α-cristobalite SiO2(101) with 4.9 ≡Si–OH per nm² and 1.2 added HCl per nm², recoil ejection of Cl from the surface, kick along the outward normal to the Cl atom, which has no covalent bonds to the surface and is outermost, 1.63 nm² cell at 0 K; r²SCAN; net atomic charge from Bader analysis of the Cl atom about to be kicked -0.71 e